Calculated properties

When an O atom (bonded to 1 In and 3 Zn; 3.03 Å from the defect) at an O vacancy holding one H (charge -1; as H on metal; the missing O was bonded to 4 Zn; nearest metals Zn at 1.8 Å, Zn at 1.9 Å, Zn at 2.1 Å, Zn at 2.1 Å and Ga at 3.5 Å) in a-InGaZnO (In:Ga:Zn = 5:1:6) is calculated with HSE06 on r2SCAN geometries (remark: such values missed their lab check; a learned potential made the glass; it may ionize in a larger cell; metals trap two of the electrons, and in HSE06 such forms are almost never as stable as charge +1), the ¹⁷O C_Q is 1.93 MHz. When gaseous CoCl(CO)3 (name: tricarbonylchlorocobalt) is calculated with G0W0@ωB97X-D3(BJ)//ωB97X-D3(BJ) (remark: not checked against measurements; a ground state's spin is unsure), the vertical ionization energy from occupied level 1 (counted from the HOMO, degenerate levels as one) is 8.8 eV, the vertical ionization energy from occupied level 2 (counted from the HOMO, degenerate levels as one) is 9.6 eV, the vertical ionization energy from occupied level 3 (counted from the HOMO, degenerate levels as one) is 9.9 eV, the vertical ionization energy from occupied level 4 (counted from the HOMO, degenerate levels as one) is 10.0 eV, the vertical ionization energy from occupied level 5 (counted from the HOMO, degenerate levels as one) is 10.6 eV and the vertical ionization energy from occupied level 6 (counted from the HOMO, degenerate levels as one) is 11.4 eV. When Bi on Nb's site at the 1/2⟨111⟩ screw dislocation in Nb (niobium metal) (space group No. 229) (1/2⟨111⟩ dislocation, line along ⟨111⟩, one defect every 8.5 Å along the dislocation) is calculated with DFT-PBEsol, the dNN(Bi) at the dislocation core is 2.85 angstrom, the Löwdin charge on Bi at the dislocation core is -0.06 e, the distance from the dislocation core center to the most stable site is 3.2 angstrom and the excess Voronoi volume of its most stable site in the clean dislocation core is 0.8 %. When an interstitial Au atom (Au_i) in zinc-blende aluminium phosphide (chemical potentials referenced to the elemental phases) is calculated with r2SCAN with HSE06 band edges (remark: a lower state may be missing; not checked against measurements), the formation energy ΔEf with the Fermi level at the center of the bandgap is 2.33 eV and the stable charge state q at midgap EF is 1 e. We ran DFT-HSE06 on Mg on Hf's site next to a vacancy of O in HfO2 (space group Pca21) (charge +1, spin 1/2, on the O site with 3 Hf at a mean 2.10 Å, about C1 symmetry, nucleus: O with 2 Hf at 2.14 to 2.24 Å and 1 Mg at 2.24 Å, with the most spin) (remark: this charge is never the stable one; the electron may be partly the host's own) and found that its ¹⁷O Fermi contact term is -47.7 MHz, its ¹⁷O anisotropic HFCC A_aniso (A∥ = A_iso + 2A_aniso) is -125 MHz, its nuclear quadrupole coupling constant of ¹⁷O is -14.2 MHz, its EFG asymmetry parameter η is 0.10, its atomic spin population (Voronoi partitioning) is 0.834 electrons and its l = 0 projected spin population in the atom's PAW sphere is 0.012 electrons. We ran harmonic transition-state theory on RPBE//rev-vdW-DF2 on SiICH3* dissociation to CH3* and SiI* on the silicon-terminated (021) surface of C49-phase TiSi2 (a < c < b setting) and found that its log10(k1/s⁻¹), forward step, T = 200 °C is -1.1, its log10(k1/s⁻¹), forward step, T = 300 °C is 1.3, its log10(k1/s⁻¹), forward step, T = 400 °C is 3.0 and its log10 of the reverse reaction rate per site in s⁻¹ at unit coverages and 300 °C is -1.7. We ran ωB97X-D3(BJ) on the transition state for the gas-phase protolysis reaction PtF6 + HCl → PtClF5 + HF (S = 1 pathway, step 2 of 2) and found that its imaginary frequency magnitude is 144 cm^-1, its q_Hirshfeld (first reactant fragment) is -0.26 e and its net spin population (α − β) on the first reactant moiety is 1.06. We ran DFT-r2SCAN on the recoil ejection of TiCl3 from the surface of clean TiN(100) after replacing N with 3 Cl at 5.6 nm⁻² (surface-normal impulse toward the vacuum on all of TiCl3, linked to the slab by 2 Ti–Cl bonds, its Ti located 1.39 Å below the uppermost atom, 0.71 nm² cell at 0 K) (remark: not checked against measurements) and found that its unrelaxed removal energy of neutral TiCl3 (all atoms fixed) is 2.80 eV. We ran rev-vdW-DF2 on Si2H6* → SiH3SiH2* + H* on the Ni-terminated δ-Ni2Si(100) surface (b < a < c setting) with 5.7 Cl/nm² preadsorbed (1.05 nm² surface supercell) (remark: the barrier may be too high, as the path starts above the reactants' lowest state; the saddle has no imaginary mode on a rigid slab) and found that its stretched Si-H bond length in the TS geometry (bond breaking) is 1.91 angstrom, its q_ads(TS), net Bader charge is 0.21 e and its zero-point vibrational energy correction to the forward reaction barrier is -0.05 eV. When the aqueous conversion of [Zr(C2H3O2)(OH)2(H2O)5]⁺ (dodecahedral, singlet, ligand bound by 1 carboxyl O) to [Zr(C2H3O2)(OH)2(H2O)3]⁺ (octahedral, singlet, ligand bound by 1 carboxyl O) (balanced by liquid water; ligand, in any protonation state: acetate) is calculated with ωB97M-V/SMD//B3LYP-D4 with 12 explicit outer waters and a learned potential's vibrations (remark: not checked against measurements; unsure by about 10 kJ/mol), the standard Gibbs free energy change at 25 °C is 14.0 kJ/mol. We ran DD-PBE0 on HSE06 geometries on C on O's site in hexagonal La2O3 (space group P-3m1) (charge 0, spin 1, on the O site with 6 La at a mean 2.73 Å, about C2h symmetry, nucleus: La with 6 O at 2.34 to 2.76 Å and 1 C at 2.79 Å, 2.79 Å from the atom with the most spin, mean of 4 alike) and found that its atomic spin population (Voronoi partitioning) is 0.044 electrons. We ran r2SCAN+rVV10 on Be/Hf co-substituted GaN in the layered hexagonal phase, kept flat, with cation-site fractions of 16.7% and 16.7%, respectively (zero pressure, one Ga32Be8Hf8N48 SQS) and found that its effective coordination number of nitrogen is 3.3 and its mean N bond length is 1.917 angstrom. We ran DFT-PBEsol on the band of the O-H stretch of hydrogen-bonded OH bonded to Si (the higher in wavenumber of 2 such; one mode per cell) at the reacting site after the step O-Ru(EtCp)* + N2H4 → O-Ru(NHNH2)* + EtCpH (earlier: Ru(EtCp)(dmpd) binds at O-H and loses dmpd as Hdmpd; dmpd = 2,4-dimethylpentadienyl) on (101) surface of α-cristobalite SiO2 with 4.9 Q³ silanols/nm² (1.6 nm² supercell) (remark: such values missed their lab check in r2SCAN+rVV10; the product may have lower forms) and found that its ν̃_harm is 3181 cm^-1. We ran binary-encounter-Bethe (BEB) theory on G0W0 levels//ωB97X-D3(BJ) on gaseous AsHMe2 (name: dimethylarsine) (remark: this method missed its lab check) and found that its maximum total EI cross section is 11.2 Å². We ran PBEsol on r2SCAN geometries on dissolved Zr in IrSi (space group Pnma) (rich limits set by the pure elements or spontaneous vacancies, ignoring other compounds) (remark: the same calculation in r2SCAN missed its lab check; may not be converged with the cell's size; this route is in doubt) and found that its activation energy for Ir-vacancy-mediated diffusion at equilibrium under Ir-rich conditions, referenced to the most stable site is 4.89 eV and its equilibrium activation energy Q for diffusion via Ir vacancies in the Si-rich limit, measured from its lowest-energy site is 2.59 eV. We ran r2SCAN+rVV10 on a free-standing Hf0.5Zr0.5O2 slab (parent phase: tetragonal P42/nmc, orientation: (100), cation layers: 8) (indexing cell: 3.6 × 3.6 × 5.2 Å, cation order: alternating Hf/Zr planes, surface cell: 1×2, adsorbates: none) (remark: not checked against measurements; it may have no barrier to the lower form; only metastable) and found that its average bond length of 2-fold coordinated O at the surface with the lower vacuum level is 2.04 angstrom, its average QTAIM atomic charge of O coordinated to 2 cations at the surface with the lower vacuum level is -1.25 e, its average bond length of 3-fold coordinated O at the surface with the lower vacuum level is 2.16 angstrom and its average QTAIM atomic charge of O coordinated to 3 cations at the surface with the lower vacuum level is -1.31 e. We ran TASK on C_i near the interface of nitrided SiO2 with polar-face 4H-SiC (2.2 Å into the amorphous SiO2 from interface 2, the C face, (000-1), of 4H-SiC against nitrided SiO2, bonded to 1 O + 1 Si at charge +2, bonded to 1 O + 2 Si at charge -2) (remark: one site in one model; includes a wider rearrangement of the stack; its rebonding leaves an atom further out short of a bond; the defect moves or rebonds away from this site; not converged with the cell's size; the same calculation in HSE06 missed its lab check) and found that its ε(0/-2) − E_VBM, 4H-SiC is 2.91 eV. When cyclo[CCH2CH2CHCHCH2CH2CH] on O-covered Ir(211), θ(O) = 3.7 nm⁻² (1.09 nm² surface supercell) is calculated with rev-vdW-DF2 (remark: this method missed its lab check on clean surfaces), the E_f (vs. CH4(g), H2(g)) is 6.36 eV and the adsorption energy penalty vs. the clean surface (positive = weaker binding) is 1.09 eV. We ran rev-vdW-DF2 on H2O* + I* ⟶ HI* + OH* on the mixed Sc-Si termination of ScSi(010) with axes c < a < b and found that its stretched O-H bond length in the TS geometry (bond breaking) is 2.74 angstrom, its H-I separation at the saddle point for the nascent bond is 1.68 angstrom, its ν‡ (magnitude of the imaginary frequency, fixed slab) is 43 cm^-1, its q_ads(TS), net Bader charge is -0.88 e and its zero-point vibrational energy correction to the forward reaction barrier is -0.13 eV. We ran DFT-HSE06 on a vacant Ti site (VTi) in tetragonal strontium titanium oxide (total magnetization (μB): 0 for q = -2, 1 for q = -3, metastable minimum for q = -2) (remark: one charge is never the lowest (negative U); one vibration describes it poorly; depends on the cell's size; may include a distortion of the host itself; from an extrapolated curve; such values missed their lab check) and found that its mean number of phonons emitted (Huang–Rhys factor) on relaxing in charge state -2 from the charge -3 geometry is 57 and its mean number of phonons emitted (Huang–Rhys factor) on relaxing in charge state -3 from the charge -2 geometry is 150. When orthorhombic Pca2₁ Hf0.5Zr0.5O2 (biaxially strained (+2%) (101) film, single Hf16Zr16O64 SQS, coherent polarization reversal, O-crossing path through Pbcm (cation planes traversed)) is calculated with DFT (LDA) (remark: the same calculation in r2SCAN+rVV10 missed its lab check; real films switch at far lower fields), the homogeneous-switching coercive field from the path's steepest slope, forward is 18.4 MV/cm and the intrinsic coercive field from the maximum slope of the switching path, backward is 18.5 MV/cm. When an O atom (bonded to 1 In and 3 Zn; 3.27 Å from the defect) at an O vacancy with one H 4.0 Å away (charge -1; as H on metal; the missing O was bonded to 2 Ga and 2 Zn; the metals nearest to the vacant site are Ga at 1.3 Å, Zn at 1.8 Å, Zn at 2.0 Å, Zn at 3.1 Å and Ga at 3.6 Å) in amorphous In-Ga-Zn oxide (In:Ga:Zn = 1:3:6) is calculated with HSE06 on r2SCAN geometries (remark: such values missed their lab check; a learned potential made the glass; metals trap two of the electrons, and in HSE06 such forms are almost never as stable as charge +1; includes a lasting rearrangement of the glass), the ¹⁷O C_Q is -2.16 MHz. We ran DFT-HSE06 on Al on C's site next to interstitial C in C (space group Fd-3m) (in its lowest form at each charge) (remark: the spin is unsure) and found that its (-1/-2) double acceptor level above the valence band is 3.98 eV, its pressure coefficient of the (-1/-2) transition level relative to the valence band maximum is 0 meV/GPa and its pressure derivative of the (-1/-2) level depth below the conduction-band minimum is 5 meV/GPa. When a N substitutional on S (NS) in 2H-tungsten disulphide (2H polytype, at the measured lattice, charge -1, C3v symmetry, local vibrational mode: the highest of 3) is calculated with RPBE, the ν_harm is 580 cm^-1. We ran RPBE-D3//r2SCAN+rVV10 on SiMe2(NMe2)2 adsorbed on hydroxylated wurtzite ZnO(0001), with 5.6 bridging OH per nm² (molecularly adsorbed at 0.92 per nm²) (remark: not checked against measurements; the slab has an unscreened polarization field; a bond of the surface opens) and found that its adsorption energy, defined as E(adsorbate/surface) − E(surface) − E(free adsorbate) is -1.62 eV. When AlN (hexagonal, P63mc) with 2.78% Pb occupancy on the Al site (1.3×10²¹ cm⁻³) (periodically doped with neutral impurities, r2SCAN cell parameters from before doping, excluding SOC) is calculated with LAK on r2SCAN geometries (remark: not checked against measurements), the shift due to doping of the lowest-energy minority-spin level arising from the splitting of the valence band maximum (VBM) is -0.480 eV, the spectral weight of the lowest VBM-derived level (minority spin) is 13 %, the dopant-induced shift ΔE of the second-lowest sublevel of the minority-spin valence-band edge is 0.039 eV and the spectral weight of the second-lowest minority-spin level derived from the valence-band edge is 82 %. We ran PBEsol + harmonic transition-state theory on rescaled r2SCAN geometries and vibrations on P migration by the interstitial mechanism in OsAl (space group Pm-3m) (under 1 bar of P2, as if the solution stayed dilute and no compound formed) (remark: not checked against measurements) and found that its log10 permeability in atoms/(m·s) at 100 °C is -22.3, its log10 permeability in atoms/(m·s) at 400 °C is -4.5 and its log10 permeability in atoms/(m·s) at 800 °C is 3.9. We ran DFT-r2SCAN on an O atom (of a hydroxyl; neighbours In at 2.08 Å (which has 5 O), In at 2.10 Å (5 O); H at 0.997 Å; 1.0 Å from the defect) at interstitial H (charge +1; as a hydroxyl; nearest metals Zn at 2.5 Å, In at 2.6 Å, In at 2.7 Å, In at 3.1 Å and Zn at 3.1 Å) in amorphous oxide of In and Zn in the atomic ratio 2:1 (remark: not checked against measurements; a learned potential made the glass; includes a lasting rearrangement of the glass; without the cell's charged background, about 0.2 eV higher per unit of positive charge; with the core hole its sign may differ) and found that its initial-state ΔBE(O 1s) vs. the O mean in the defect-free film is 0.32 eV and its O 1s BE shift (initial state only, same atom, defective minus pristine) is 0.50 eV. We ran LAK on r2SCAN geometries on an O atom (bonded to 1 Ga and 2 Zn; 3.34 Å from the defect) at an O vacancy (charge 0; the missing O was bonded to 1 Ga and 3 Zn; nearest metals Zn at 1.4 Å, Ga at 1.7 Å, Zn at 2.5 Å, Zn at 2.7 Å and Zn at 2.8 Å) in amorphous oxide of Ga and Zn in the atomic ratio 1:2 (remark: such values missed their lab check; a learned potential made the glass) and found that its ¹⁷O C_Q is 4.60 MHz. We ran RPBE//r2SCAN+rVV10 on the removal of one surface atom as AuI3(g) on Au(100) + 8.9 I/nm² (adsorbed on the bare surface) (surface unit cell of 1.34 nm²) (remark: not checked against measurements; a rebuilt layer, which a real surface needn't reach; an upper bound) and found that its energy cost of removal at the easiest site found, with any ligands abstracted from the surface is 0.13 eV. We ran rev-vdW-DF2 on Os_Pd in a penta-PdSe2 single layer without substrate (remark: a lower bound, as the guest's own compounds aren't counted; not checked against measurements) and found that its neutral defect formation energy under Se-rich conditions, with μ_Os referenced to hcp Os is 2.60 eV and its neutral defect formation energy under Pd-rich conditions, with μ_Os referenced to hcp Os is 2.99 eV. We ran DFT-HSE06 on B_i in an Ru(0001)/a-Al2O3/Ru(0001) stack (1.5 Å from the outermost atomic plane of the electrode at interface 1, 10.5×10¹³ cm⁻²) (remark: one site in one model; run without spin) and found that its number of electrons transferred from the defect to the electrode (Bader) is 0.93 and its QTAIM atomic charge of B is 1.53 e.